| Compound | Symmetry | Method | Remark | avg. distance from Cr to its 12 NNs [Å] | avg. distance from Al to its 12 NNs [Å] |
|---|---|---|---|---|---|
| Y₆Al₂CrN₃ (yttrium aluminum chromium nitride) | C2/m | r2SCAN | not the ground state | 3.347 | 3.339 |